Q: What does B3LYP-D4/C-PCM give for the second saddle point on the path by which F⁻ cleaves the Si–Ge bond of the SiGe model compound SiF$_{3}$-Ge(GeH$_{3}$)$_{3}$ in water (3 further explicit waters, etchant at 1 mol/L, associative path; at this point: Si-O forms)?
A: The length of the Si–Ge bond to the leaving group is 2.419 Å, the modulus of the imaginary frequency ω$_{i}$ is 64 cm-1, the Si-O distance (forming bond) is 2.673 Å and the forming bond–leaving group bond angle is 80 °.